Simulation summary

Compound  Symmetry  Case  Functional  Remark  Surface energy σ [J/m²]
tetragonal Mg2HgCdS4  P-4m2, No. 115  (001)-oriented surface  r2SCAN+rVV10  may be polar  1.71
rhombohedral MgVO3  R-3, No. 148  (01-12)-oriented surface  DFT-r2SCAN  -  1.16